Computed values

* hafnium nitride (P6_3/mmc): PBEsol energy of formation -1.85 eV per atom [measured: HfN (B1, Fm-3m): formation enthalpy -88.2 kcal/mol, or -1.91 eV/atom (298 K)]
* FeCoPtNi (Pmmm): PBE (remark: doubtful: it includes the strain energy of another functional's geometry) energy of formation -0.12 eV per atom